Calculated properties

## zinc-blende ZnS (space group F-43m), interstitial Cr, in the lowest form on its migration path
HSE06 results
remark: not checked against measurements
one third of the trace of the isotropic elastic dipole tensor, Tr(P)/3, in the +1 charge state with the Fermi energy at the valence-band edge (positive if the defect expands the lattice): 7.9 eV

## a-In–Ga–Zn–O with cation ratio In:Ga:Zn = 2:1:3, O atom (bonded to 4 In; 3.87 Å from the defect) at an O vacancy holding one H (charge -1; as H on metal; the missing O was bonded to 3 In and 1 Zn; nearest metals In at 2.0 Å, Zn at 2.4 Å, In at 2.4 Å, In at 2.5 Å and Zn at 2.9 Å)
r2SCAN results
remark: such values missed their lab check; a learned potential made the glass; metals trap two of the electrons, and in HSE06 such forms are almost never as stable as charge +1; includes a lasting rearrangement of the glass
nuclear quadrupole coupling constant C_Q of ¹⁷O: -2.08 MHz
asymmetry parameter η of the electric field gradient tensor: 0.48

## Te-doped GaSb (F-43m, 2.7×10²⁰ cm⁻³, 1.56% of Sb sites substituted), without spin-orbit coupling, r2SCAN+rVV10 cell size and shape kept as before doping, periodically spaced neutral dopants
TASK on r2SCAN geometries results
remark: not checked against measurements; the sampled k-points may miss some valleys
electron Fermi energy referenced to the conduction band edge: 0.452 eV

## c-indium sesquioxide, hafnium-fluorine pair (Hf_In–F_i), lowest formation energy configuration for each q
HSE06 results
remark: not checked against measurements
formation energy relative to the unstrained crystal at -1.5% hydrostatic volume strain, defect charge 0: 80 meV
formation energy relative to the unstrained crystal at +1.5% hydrostatic volume strain, defect charge 0: -77 meV
ΔEf at -2% biaxial strain in the (001) plane, lowest-energy defect orientation, q = 0: 127 meV
ΔEf at +2% biaxial strain in the (001) plane, lowest-energy defect orientation, q = 0: -93 meV
change in defect formation energy at -1% strain under uniaxial stress along [110] for charge state 0, most favorable orientation: -4 meV
change in defect formation energy at +1% strain under uniaxial stress along [110] for charge state 0, most favorable orientation: -40 meV

## m-HfO2 (-111) slab in vacuum (P21/c, 6 cation layers), with 2 H2O taken up on each face, doped with 1 Si for Hf per 44 Å² cell, dopants in the outermost cation layer
r2SCAN on r2SCAN+rVV10 geometries results
remark: not checked against measurements; includes a lasting rearrangement of the host; sensitive to the arrangement of H
change in vacuum-level discontinuity on dopant incorporation (surface near the dopants minus remote surface): 0.88 eV

## RuSi (space group Pm-3m), Co migration by the vacancy mechanism, on Ru's site, paired with a vacancy of Ru, rich limits set by the pure elements or spontaneous vacancies, ignoring other compounds
RPBE on r2SCAN geometries results
remark: the same calculation in r2SCAN missed its lab check; an upper bound; diffusion in real samples may be far faster
diffusion activation energy at the equilibrium vacancy concentration under Ru-rich conditions: 4.41 eV
diffusion activation energy at the equilibrium vacancy concentration under Si-rich conditions: 3.94 eV

## amorphous gallium-zinc oxide (1:1 Ga:Zn), O atom (bonded to 2 Ga and 1 Zn; 3.41 Å from the defect) at an O vacancy (charge 0; the missing O was bonded to 2 Ga and 1 Zn; nearest metals Ga at 1.6 Å, Zn at 1.7 Å, Ga at 2.8 Å, Zn at 3.0 Å and Ga at 3.2 Å)
r2SCAN results
remark: not checked against measurements; a learned potential made the glass; with the core hole its sign may differ
initial-state O 1s binding energy relative to the average for oxygen in the defect-free film: 0.19 eV
initial-state O 1s core-level binding energy shift relative to the same atom in the defect-free structure: -0.02 eV

## BCl3 adsorbed on AlN(0001) with 3/4 ML F (three F per four top Al atoms), intact molecule, surface coverage 1.00 nm^-2
HSE06-D3//r2SCAN+rVV10 results
remark: not checked against measurements; the slab has an unscreened polarization field; a bond of the surface opens
adsorption energy (negative if bound): -2.27 eV

## B4 zinc(II) oxide, molybdenum incorporated on the zinc sublattice, net magnetization 0 μB (q = +4), 1 μB (q = +3)
r2SCAN results
remark: an unsure charge correction; one charge would lose its carrier to a band; from an extrapolated curve; such barriers missed their lab check, and real ones can be far lower
classical electron capture barrier at charge +4 from the configuration coordinate diagram: 0.12 eV

## amorphous indium-zinc oxide (1:1 In:Zn), O atom (bonded to 2 In and 2 Zn; 2.55 Å from the defect) at an O vacancy (charge +2; the missing O was bonded to 4 In; nearest metals In at 2.2 Å, In at 2.3 Å, In at 2.4 Å, In at 2.8 Å and Zn at 3.2 Å)
HSE06 on r2SCAN geometries results
remark: such values missed their lab check; a learned potential made the glass
nuclear quadrupole coupling constant C_Q of ¹⁷O: 3.66 MHz

## β-Si3N4(0001) with 6.0 NH2/nm² and 6.0 NH/nm², band of the Hf-N stretch of NH bonded to Hf and N (mixed with the rock of NH2 bonded to Hf and Si; one mode per cell) at the reacting site after the step N-HfCl3* + N2H4 → N-HfCl2(NHNH2)* + HCl (earlier: HfCl4 binds at N-H and loses Cl as HCl), cell covering 1.5 square nanometres
PBEsol results
remark: not checked against measurements; the product may have lower forms; less sure, as it couples to atoms that were held
infrared intensity per cell for polarization perpendicular to the surface: 13 km/mol

## rutile titania (space group #136), titanium vacancy, spin magnetic moments of 1 and 0 μB in charge states -1 and -2, respectively, metastable in charge state -2
r2SCAN + one-dimensional multiphonon theory with HSE06 coupling results
remark: one charge is never the lowest (negative U); depends on the cell's size; other routes probably dominate; such values missed their lab check badly, and real capture can be far faster
direct multiphonon electron capture cross-section at 300 K, charge state -1: 1e-16 cm²

## 4H-carborundum (space group #186), phosphorus-silicon pair (P_C–Si_C), 4H polytype, charge +1, on the C site with 4 Si at 1.88 to 1.90 Å and the C site with 4 Si at 1.89 Å, atom: Si with 4 Si at 2.14 to 2.15 Å, part of the defect
HSE06 ΔSCF on r2SCAN geometries results
remark: such values missed their lab check; the frozen core may make Si's shifts 10 to 20% too large
Si 2p BE shift referenced to the mean over Si sites in the pristine host: -2.61 eV

## monoclinic hafnium dioxide, carbon-yttrium pair (C_O–Y_Hf), charge +2, spin 1/2, on the O site with 3 Hf at a mean 2.08 Å, about C1 symmetry, nucleus: O with 1 C at 1.37 Å, 1 Hf at 2.12 Å and 1 Y at 2.29 Å, 1.37 Å from the atom with the most spin
HSE06 results
isotropic ¹⁷O HFCC: -14.1 MHz
axial component of the ¹⁷O hyperfine tensor, (A∥ − A_iso)/2: -21.3 MHz
¹⁷O NQCC: -7.70 MHz
ηQ: 0.49
Voronoi spin population of the atom: 0.121 electrons
site-projected net spin of s character (PAW sphere): 0.002 electrons

## Ir(CH2CHCH2)3* → Ir(CH2CHCH2)2(CH2CCH2)* + H* on Ir(211) precovered with 7.7 NH/nm², 1.82 nm² of surface per periodic cell
RPBE//rev-vdW-DF2 results
remark: the reactant is unbound in this method, so this means little
forward activation barrier from the adsorbed reactant: 0.89 eV

## 2H-tungsten(IV) selenide, nitrogen-vacancy pair (N_Se–V_Se), 2H polytype, at the measured lattice, charge -1, C1 symmetry, local vibrational mode: the 4th highest of 4, mostly of atoms other than the defect's N, in a phonon gap
r2SCAN results
remark: its lab check passed, but had no case like this; the ground state's spin is unsure
harmonic frequency ω: 168 1/cm